Computed values

r²SCAN gives the 90° Shockley partial in cubic GaAs [F-43m] (Burgers vector 1/6⟨112⟩, line along ⟨110⟩, glide plane (111), core structure: glide set, with the single-period reconstruction, dipole array with cores 20 Å apart) (remark: not checked against measurements; the cell has little or no gap, so it may not be converged) a shortest Ga-As bond (at the Ga core) of 2.41 Å, a longest Ga-As bond (at the Ga core) of 2.55 Å and a Ga-Ga bond length (at the Ga core) of 2.54 Å.